transition-state theory on RPBE//r²SCAN+rVV10 run on α-cristobalite SiO2(101) with 4.9 single silanols per nm², reaction O-Zr(C5H5)(NMe2)2* + NH3 → O-Zr(C5H5)(NH2)(NMe2)* + HNMe2 (co-reactant's ligand exchange; following O-H* + ZrCp(NMe2)3 → O-Zr(C5H5)(NMe2)2* + HNMe2; the grafted Zr is bonded to one O of the surface), 1.63 nm² cell (remark: r2SCAN+rVV10 missed its lab check on barriers; a barrierless path may exist; a higher saddle may lie on the way; a lower path may exist; other bonds change too; the products lie above the transition state) finished: common logarithm of the barrier-crossing frequency per free site, in s⁻¹, from the gas at 1 Torr and 100 °C = -10.7, common logarithm of the barrier-crossing frequency per free site, in s⁻¹, from the gas at 1 Torr and 200 °C = -8.3, common logarithm of the barrier-crossing frequency per free site, in s⁻¹, from the gas at 1 Torr and 300 °C = -6.6, common logarithm of the barrier-crossing frequency per free site, in s⁻¹, from the gas at 1 Torr and 400 °C = -5.5
transition-state theory on HSE06-D3(BJ)//r²SCAN+rVV10 run on H-covered Si(001)-2×1, strained by +3.0% in its plane, reaction Si3H8(g) + H* → SiH3* + Si2H6(g) (exchange with a surface group; the molecule's Si atom gives one of its own H atoms to the leaving group, and takes the surface's) at a surface Si atom, 2.51 nm² cell (remark: not checked against measurements) finished: common logarithm of the barrier-crossing frequency per free site, in s⁻¹, from the gas at 1 Torr and 400 °C = -8.2, common logarithm of the barrier-crossing frequency per free site, in s⁻¹, from the gas at 1 Torr and 600 °C = -6.0, common logarithm of the barrier-crossing frequency per free site, in s⁻¹, from the gas at 1 Torr and 800 °C = -4.6, common logarithm of the barrier-crossing frequency per free site, in s⁻¹, from the gas at 1 Torr and 1000 °C = -3.6, log10 k (s⁻¹) for barrier crossing from the adsorbed state, 400 °C = -1.0, log10 k (s⁻¹) for barrier crossing from the adsorbed state, 600 °C = 2.1